[LDA] Br2Ga, film, in (001) orientation,, ca. 10 Å thick, outermost bromine exchanged for chlorine: theoretical Eg = 3.00 eV
[GW (G0W0@r2SCAN)] Al2AsGa3P3Sb in C2: theoretical Eg = 1.66 eV
[HSE03] Rh3Zn2Zr(10-10) surface in P-3m1, 7.5 Å thick film: theoretical Eg = 0.00 eV
[PBEsol] Cu5Ni7 in Pmm2: theoretical Eg = 0.00 eV
[HSE06] Zr6PdTe2 in P-62m, (10-10) surface, 6.7 Å film: theoretical Eg = 0.00 eV
[LDA] As4Ga2SiZn in I-42m: theoretical Eg = 0.81 eV
[HSE06] Au6La(100) surface in C2/c, 7.7 Å thick film: theoretical Eg = 0.00 eV
[HSE06] Si4Ta3Ti in Cmc21: theoretical Eg = 0.00 eV
[HISS] SrMg4 in I4/m, (100) surface, 10.8 Å film: theoretical Eg = 0.00 eV
[HSE06] MgPd3Cu2, (10-10) film, about 7 Å thick ({211} on the underlying cubic axes), with Ni for the outermost Cu: theoretical Eg = 0.00 eV
[PBEsol] In2Mg6N in Fm-3m: theoretical Eg = 0.00 eV
[HSE12s] Hf3S2Se2Te2 in C2, sheet, 2 layers: theoretical Eg = 0.93 eV
[HSE12] ClSbSe in P3m1: theoretical Eg = 1.65 eV
[B3LYP] Al3As6BGa2 in Cm: theoretical Eg = 1.79 eV
[PBEsol] CTaZr in P2/m: theoretical Eg = 0.00 eV
[r2SCAN] Ba2Sr2Zn in Fmmm: theoretical Eg = 0.00 eV